Computed values

Task: estimate the MACE-MPA-0 (machine-learned potential) result for LuSc5Se4Te4 (P-1).
Answer: E_form -1.51 eV per atom

Task: estimate the optB88-vdW result for W2TiTe6 (P-6m2) (remark: doubtful: it includes the strain energy of another functional's geometry).
Answer: E_form -0.16 eV per atom